First-principles data

## zinc-blende boron nitride, Nᵢ, charge +1, spin 1, about D2d symmetry, nucleus: B with 4 N at 1.55 to 1.56 Å, 6.04 Å from the atom with the most spin, mean of 8 alike
PBEsol on HSE06 geometries results
isotropic ¹¹B hyperfine coupling a: 1.24 MHz
axial ¹¹B hyperfine coupling b (A∥ = a + 2b): 0.08 MHz
quadrupole coupling eQVzz/h of ¹¹B: 0.06 MHz
net spin on the atom (in its Voronoi cell): 0.002 electrons

## quartz (silicon(IV) oxide) (space group P3₂21), Vac_O-B_Si pair, charge 0, spin 1/2, about C1 symmetry, nucleus: B with 3 O at 1.36 to 1.37 Å, part of the defect, 3.6 Å from the atom with the most spin
PBEsol on HSE06 geometries results
isotropic ¹¹B hyperfine coupling a: -0.61 MHz
axial ¹¹B hyperfine coupling b (A∥ = a + 2b): 0.89 MHz
quadrupole coupling eQVzz/h of ¹¹B: 2.99 MHz
net spin on the atom (in its Voronoi cell): 0.024 electrons

## 4H-SiC (space group P63mc), B on Si's site next to B on Si's site, 4H polytype, charge -1, spin 1/2, on the hexagonal site of Si and the hexagonal site of Si, about C1 symmetry, nucleus: B with 4 C at 1.67 to 1.79 Å, part of the defect, 1.67 Å from the atom with the most spin
PBEsol on HSE06 geometries results
isotropic ¹¹B hyperfine coupling a: -13.5 MHz
axial ¹¹B hyperfine coupling b (A∥ = a + 2b): 1.41 MHz
quadrupole coupling eQVzz/h of ¹¹B: -0.60 MHz
net spin on the atom (in its Voronoi cell): 0.005 electrons

## elemental silicon, Crᵢ-B_Si pair, charge +1, spin 2, about Cs symmetry, nucleus: B with 4 Si at 2.09 to 2.19 Å and 1 Cr at 2.23 Å, part of the defect, 2.23 Å from the atom with the most spin
DD-PBE0 on HSE06 geometries results
isotropic ¹¹B hyperfine coupling a: -7.40 MHz
axial ¹¹B hyperfine coupling b (A∥ = a + 2b): -1.39 MHz
quadrupole coupling eQVzz/h of ¹¹B: -0.86 MHz
net spin on the atom (in its Voronoi cell): 0.020 electrons